## ordered W1.5Mo0.5C (P2/m, no. 10), neutral interstitial H atom, 36-atom cell, chemical potentials of the pure elements
r²SCAN results
defect formation enthalpy ΔH_f: 0.52 eV

## Sr2PtPd3Ga4 (P-4m2, no. 115), neutral vacant Pd site (4-fold site), 30-atom cell, chemical potentials of the pure elements
HSE06 results
remark: doubtful: it includes the strain energy of another functional's geometry
defect formation enthalpy ΔH_f: 1.24 eV

## Ca2Rh4InSb3 (P-4m2, no. 115), neutral vacant Sb site (5-fold site), 30-atom cell, chemical potentials of the pure elements
MACE-MPA-0 (machine-learned potential) results
defect formation enthalpy ΔH_f: 3.29 eV

## Ti2PdSi2 (P4/mbm, no. 127), neutral Si antisite on the Pd site, 30-atom cell, chemical potentials of the pure elements
MS-B86bl results
remark: doubtful: it includes the strain energy of another functional's geometry
defect formation enthalpy ΔH_f: 2.04 eV